Computed values

Al₉CuAg₂ (space group No. 123), neutral interstitial B, calculated in a cell of 24 atoms | r2SCAN | maximum host-atom displacement: 0.122 Å
gahnite (zinc aluminate), neutral interstitial H, calculated in a cell of 28 atoms | PBEsol | maximum host-atom displacement: 0.037 Å
Pt₂CoFe₉ (space group No. 10), neutral Pt vacancy, calculated in a cell of 24 atoms | r2SCAN | maximum host-atom displacement: 0.167 Å
ordered PtS₀.₅Se₁.₅ (space group No. 164), neutral interstitial S, calculated in a cell of 36 atoms | PBE+D3(BJ) | maximum host-atom displacement: 1.172 Å
wurtzite magnesium oxide, neutral interstitial H, calculated in a cell of 36 atoms | PBEsol | maximum host-atom displacement: 0.781 Å
benitoite-type TiBaSi₃O₉, neutral interstitial Ti, calculated in a cell of 28 atoms | r2SCAN | maximum host-atom displacement: 0.292 Å
lutetium niobate (LuNbO₄) (space group No. 13), neutral O vacancy (4-fold site), calculated in a cell of 24 atoms | r2SCAN | maximum host-atom displacement: 0.093 Å
Sc2In2AlN5 (space group R3m), neutral N interstitial, 40-atom cell | PBEsol | maximum host-atom displacement: 0.337 Å
filled skutterudite Os₄LaAs₁₂, neutral interstitial As, calculated in a cell of 34 atoms | PBEsol | maximum host-atom displacement: 1.252 Å
lithium iron arsenide (LiFeAs) (space group No. 129), neutral interstitial H, calculated in a cell of 24 atoms | PBE (remark: doubtful) | maximum host-atom displacement: 0.309 Å
InGa2AlSe6 (space group R3), neutral Ga interstitial, 30-atom cell | PBEsol | maximum host-atom displacement: 1.866 Å
SnZrHf₂O₈ (space group No. 42), neutral interstitial Sn, calculated in a cell of 24 atoms | r2SCAN | maximum host-atom displacement: 0.700 Å
SnTi₃S₈ (space group No. 164), neutral interstitial S, calculated in a cell of 36 atoms | PBE+D3(BJ) | maximum host-atom displacement: 1.344 Å
ilmenite cadmium metastannate (space group No. 148), neutral interstitial O, calculated in a cell of 40 atoms | LDA | maximum host-atom displacement: 0.721 Å
Be4TeO7 (space group F-43m), neutral H interstitial, 48-atom cell | PBEsol | maximum host-atom displacement: 0.267 Å
MnSr₂O₄ (space group No. 139), neutral interstitial Cu, calculated in a cell of 28 atoms | PBE | maximum host-atom displacement: 0.247 Å
AlInS₃ (space group No. 194), neutral interstitial In, calculated in a cell of 30 atoms | LDA | maximum host-atom displacement: 1.242 Å
HfZr3O8 (space group Amm2), neutral O vacancy (site 5 of 6), 24-atom cell | PBEsol | maximum host-atom displacement: 0.078 Å
ordered Ga₀.₅Al₀.₅P₀.₆₂₅As₀.₃₇₅ (space group No. 8), neutral interstitial H, calculated in a cell of 32 atoms | r2SCAN | maximum host-atom displacement: 0.391 Å
Ga3AsN2 (space group Cmc21), neutral Ga interstitial, 36-atom cell | r2SCAN | maximum host-atom displacement: 0.640 Å
ZrSiC₂ (space group No. 160), neutral interstitial Si, calculated in a cell of 64 atoms | r2SCAN | maximum host-atom displacement: 0.216 Å
w-boron nitride (space group No. 186), neutral interstitial H, (0001)-oriented, in-plane biaxial strain of +2.4%, supercell size 48 atoms | PBE | maximum host-atom displacement: 0.430 Å
ordered MgS₀.₅Se₀.₅ (space group No. 119), neutral interstitial Mg, calculated in a cell of 32 atoms | PBE | maximum host-atom displacement: 0.200 Å
Si7C (space group P-43m), neutral Cu interstitial, 32-atom cell | r2SCAN | maximum host-atom displacement: 0.069 Å
ordered Hf₀.₅Ti₀.₅B (space group No. 11), neutral interstitial B, calculated in a cell of 32 atoms | PBE | maximum host-atom displacement: 0.405 Å
GaCCl (space group No. 164), neutral interstitial Ga, calculated in a cell of 24 atoms | rev-vdW-DF2 | maximum host-atom displacement: 1.210 Å
ordered In₀.₅GaAl₀.₅O₃ (space group No. 8), neutral interstitial Li, calculated in a cell of 30 atoms | PBE | maximum host-atom displacement: 0.390 Å
silicon (Si), neutral interstitial Si, calculated in a cell of 54 atoms | PBEsol | maximum host-atom displacement: 0.111 Å
CrKP₂S₇ (space group No. 5), neutral P antisite on the S site (site 3 of 4), calculated in a cell of 33 atoms | PBE | maximum host-atom displacement: 0.223 Å
ordered Cd₀.₅Zn₀.₅S (space group No. 156), neutral interstitial Li, calculated in a cell of 36 atoms | r2SCAN | maximum host-atom displacement: 0.148 Å
ordered Hf₀.₅Ti₀.₅C (space group No. 166), neutral interstitial H, calculated in a cell of 28 atoms | r2SCAN | maximum host-atom displacement: 0.105 Å
ordered Cd₀.₂Zn₀.₈S₀.₂Se₀.₈ (space group No. 8), neutral interstitial Se, calculated in a cell of 30 atoms | PBEsol | maximum host-atom displacement: 1.214 Å